DFT results

Zr5MoC2N4 in P-6m2 by OFR2 -> mean density of states in a window of roughly ±0.4 eV centred on EF 0.360 states/eV per atom
V3C2N in C2/m by vdW-DF-cx -> mean density of states in a window of roughly ±0.4 eV centred on EF 0.637 states/eV per atom
SrAg2GaSi in C2 by DFT-HSE06 -> mean density of states in a window of roughly ±0.4 eV centred on EF 0.335 states/eV per atom
PdPt5Sn2 in I4/mmm by revTPSS -> mean density of states in a window of roughly ±0.4 eV centred on EF 0.337 states/eV per atom
Ti4Cr4C3N in I4mm by DFT-PBEsol -> mean density of states in a window of roughly ±0.4 eV centred on EF 0.410 states/eV per atom
MnFeSi8 in Cmmm by v2-sregTM -> mean density of states in a window of roughly ±0.4 eV centred on EF 0.394 states/eV per atom, spin polarisation near the Fermi level -11.23 %, max. atomic spin moment ms 0.741 Bohr magnetons
Pd2InF8 in C2/m, +1% uniaxial strain along [010], other dimensions held by HISS -> mean density of states in a window of roughly ±0.4 eV centred on EF 0.101 states/eV per atom, energy relative to the unstrained structure 0.715 meV atom⁻¹, uniaxial stress (+ tensile, − compressive) 1.658 GPa
paramontroseite VO2 by r2SCAN+SOC -> mean density of states in a window of roughly ±0.4 eV centred on EF 0.417 states/eV per atom, max. atomic spin moment ms 1.098 Bohr magnetons, largest orbital moment magnitude on any atom 0.020 Bohr magnetons
ordered Ta0.5Nb0.5N in Amm2 by DFT-PBEsol -> mean density of states in a window of roughly ±0.4 eV centred on EF 0.197 states/eV per atom, GH 221.4 GPa, Young's modulus (Voigt–Reuss–Hill average) 549.1 GPa, Γ-point frequency of the computational cell's topmost phonon branch 668.0 cm⁻¹, NbN–TaN mixing energy (P63/mmc endmembers as reference) -5.440 meV atom⁻¹, Voigt-Reuss-Hill Poisson ratio ν_VRH 0.240
Zr2HfNbSe8 in C2/m, biaxial ε∥ = +1%, (100) plane by DFT-HSE06 -> mean density of states in a window of roughly ±0.4 eV centred on EF 0.302 states/eV per atom
InAl2GaP2Bi2 in Amm2 by optB86b-vdW -> mean density of states in a window of roughly ±0.4 eV centred on EF 0.097 states/eV per atom
PdPtAs4 in P21/c by DFT-PBEsol (remark: doubtful) -> mean density of states in a window of roughly ±0.4 eV centred on EF 0.146 states/eV per atom